Computed values

With rev-vdW-DF2, we obtain for Co(tmeda)Cl2 adsorbed on Co/Si-terminated CoSi(100) precovered with 6.4 Cl per nm² (1.56 nm² cell, tmeda: tetramethylethylenediamine) a nearest-neighbour Cl_ads–Co_surf distance of 2.24 Å, a r_max(Co–N), adsorbate-internal bonds of 2.13 Å, a r_max(C–N), adsorbate-internal bonds of 1.49 Å, a C-C bond length of the adsorbed species of 1.52 Å and a r_max(Co–Cl), adsorbate-internal bonds of 2.26 Å.